Simulation summary

| Crystal | Method | Remark | Hf-N distance in the transition state (breaking bond) [Å] | Magnitude of the transition state's imaginary frequency (rigid slab) [cm-1] | Net Bader charge on the adsorbate in the transition state [e] | Zero-point correction to the forward barrier [eV] |
|---|---|---|---|---|---|---|
| breakdown of Hf(NH₃)Cl₂ already adsorbed on Hf/N-terminated HfN(100) into HfCl₂* and NH₃* | rev-vdW-DF2 | the program warned about an electronic state | 2.88 | 165 | -0.27 | -0.05 |